Calculated properties

Within HSE12, NaCl-type HgSe (initial space group I4/mmm) is found to have a near-Fermi-level density of states (DOS, window half-width ≈ 0.2 eV) of 0.367 states/eV per atom and a mean magnitude of the group velocity on the Fermi surface of 6.630 10⁵ m/s.

Au7AgCuSn3 in Imm2 (+1.2% uniaxial strain parallel to [010]) was studied in r2SCAN, where its unit cell dimension a equals 4.194 Å, its b-axis length equals 4.287 Å, its unit-cell edge length c equals 24.71 Å, its mass per unit volume equals 14.25 g/cc, its mean nearest-neighbor separation equals 2.909 Å and its d_min(Cu–first shell) equals 2.818 Å.

NaLiV2Se3S in C2/m (ε_biax = +3% in the (001) plane) was studied in HSE06, where its calculated energy gap equals 0.7 eV.

GaSiP in R3m was studied in HSEsol, where its calculated minimum direct band gap equals 2.063 eV and its reciprocal of the direction-averaged inverse hole effective mass equals 0.274 m₀.

Within LDA, C10CdMn2O10 in P-1 (remark: doubtful: it includes the strain energy of another functional's geometry) is found to have an E_f of -0.8 eV/atom.

chalcopyrite CdSiP2 (-2.4% uniaxial strain parallel to [110]) was studied in r2SCAN, where its conduction-band effective mass equals 0.33 m₀.

SrCaAu2Ga2 in P-3m1 (-2% uniaxial strain parallel to [0001]) was studied in OFR2, where its volume equals 22 Å³ per atom.

Y2TaNbN4O2 in Pm was studied in PBEsol+DMFT, where its largest lasting magnetic moment of any d shell in the paramagnetic regime equals 0.056 μB and its largest instantaneous d-shell moment m_inst equals 1.479 μB.